r2SCAN+rVV10 with HSE06 band edges gives Im-3m V(100) on I4/mmm Sr2TiO4(001), fit 2 (remark: this method failed a lab check: a barrier's change between two metals on one substrate) a φBn of -0.0776 eV and a φBp of 3.61 eV.
r2SCAN+rVV10 with HSE06 band edges gives the MoS2(0001) (P63/mmc)/Cu3VS4(110) (P-43m) heterojunction a valence-band edge of the film above that of the substrate of -0.454 eV and a conduction-band edge of the film above that of the substrate of -1.01 eV.
r2SCAN+rVV10 with HSE06 band edges predicts that the AlTaO4(001) (Pbcn)/GeO2(100) (P42/mnm) heterojunction has a valence-band edge of the film above that of the substrate of -0.547 eV and a conduction-band edge of the film above that of the substrate of 0.686 eV.
r2SCAN+rVV10 with HSE06 band edges gives a TiN(100) (Fm-3m) contact to KPrS2(10-14) (R-3m) (remark: this method failed a lab check: a barrier's change between two metals on one substrate; 4f levels left out) a φBn of 0.289 eV and a φBp of 2.79 eV.
r2SCAN+rVV10 gives Ba2ZnO3(001) (C2/c)/SrTiO3(110) (Pm-3m), lattice match 2 a work of separation per unit area of 1.26 J/m^2, a shortest nearest-neighbor distance across the interface of 1.81 Å and an interface dipole potential of -1.51 eV.
r2SCAN+rVV10 gives the CuPd(110)/baddeleyite-structured HfO2(−111) interface (remark: this method failed a lab check: a work of adhesion's change between two substrates) an interface separation energy of 1.28 J/m^2, a work of adhesion Wad (at most 2γ_metal) of 1.28 J/m^2 and a wetting angle of 110 °.
r2SCAN+rVV10 predicts that P4/mmm NbRu(101) on F-43m ZrCoBi(110) (remark: this method failed a lab check: work of separation) has a work of separation per unit area of 3.66 J/m^2.
r2SCAN+rVV10 gives TiN(100) (Fm-3m)/InN(11-20) (P63mc) a shortest nearest-neighbor distance across the interface of 1.87 Å and an interface dipole potential of -1.61 eV.